Computed values

compound, case, theory, remark, C_Q(¹⁷O) [MHz]
amorphous indium-zinc oxide (1:3 In:Zn), "O atom (bonded to 4 Zn; 2.13 Å from the defect) at an O vacancy (charge 0; the missing O was bonded to 1 In and 3 Zn; nearest metals Zn at 1.7 Å, In at 1.9 Å, Zn at 1.9 Å, Zn at 2.2 Å and Zn at 3.0 Å)", HSE06 on r2SCAN geometries, such values missed their lab check; a learned potential made the glass; it may ionize in a larger cell, 3.19